First-principles data

- BiAlO3 [Pmc21]: DFT (r2SCAN) ω_LO,max 790 cm^-1
- cubic ZrCu4Zn [#216]: DFT (r2SCAN) temperature coefficient of resistivity at 300 K 0.36 % per K, ρ(77 K) 7.5 μΩ-cm, 8 nm wire resistivity at 300 K along the best of three axes 98 μΩ-cm, current-weighted MFP at 300 K 13 nm, Drude scattering time τ at 300 K 36 fs, electronic part of the thermal conductivity at 300 K derived from the electrical resistivity via the W–F law 16 W m⁻¹ K⁻¹
- hexagonal La3UO6Cl3 [#176]: hybrid DFT (HSE06) electronic dielectric constant 4.32, RI 2.08, birefringence magnitude 0.047, optical reflectivity at photon energies below E_g 0.123, clamped-ion polarisability 28.0 Å³ per formula unit
- monoclinic La2MgTiO6 (lanthanum magnesium titanate) [#14]: DFT (r2SCAN) root mean square displacement (RMSD) of lanthanum atoms along a single axis at 0 K 3.4 pm, root mean square displacement (RMSD) of lanthanum atoms along a single axis at 300 K 7.3 pm